DFT results

1. Cs4ZnCdSb2H2 (Pm), -1% uniaxial strain along [001]: r2SCAN strain energy per atom 0.182 meV/atom, σ (uniaxial, tension positive) -0.131 GPa